DFT results

According to hybrid DFT (HSE06), the point defect I(Bi)⁰ in AgBiAsI [R3m] (28-atom simulation cell) (remark: doubtful) has a computed widest gap near the Fermi level of 0.545 eV.

According to DFT (PBE), the point defect V(Ta)⁰ in TaNb2N3 [P-6m2] (24-atom supercell, elemental reference states) (remark: doubtful: it includes the strain energy of another functional's geometry) has a defect formation energy of 3.4 eV.

According to DFT (PBE), the point defect Ga(Cd) in CdZn2O3 [P3m1] (sublattice concentration 1/4) has a lattice constant a of 3.356 Å, a lattice constant c of 8.266 Å, a mean distance from the doped site to its 4 nearest neighbours of 1.897 Å and a change in volume per atom of -2.190 %.

At the optB86b-vdW level, TaW2Si6 [Fmmm] shows a density of states within about 0.2 eV of the Fermi level of 0.265 states/eV per atom.

At the PBE+D3 level, an ultrathin sheet of Bi3SbSe3Te3 [Pm] (2 monolayers) shows a computed band gap of 0.5 eV.

At the DFT (PBEsol) level, Hf3ZrNi7Ge6 [R-3m] (remark: doubtful: it includes the strain energy of another functional's geometry) shows an energy of formation of -0.7 eV/atom.

At the DFT (PBE) level, the point defect Hf(Nb)⁰ in HfTaNbC3 [I4mm] (30-atom supercell, elemental reference states) shows a defect formation energy of -0.9 eV.

At the DFT (r2SCAN) level, the (110) RuNiSi2 surface [P4/mmm] (d_slab = 6.2 Å) shows a density of states within about 0.2 eV of the Fermi level of 0.476 states/eV per atom.